Simulation summary

| crystal | space group | theory | bandwidth of hyperbolic dispersion [eV] | average interband dielectric loss factor ε″ over the 800–2500 nm band |
|---|---|---|---|---|
| AlGe2Ni9 | P4/mmm | r²SCAN | 0.00 | 63 |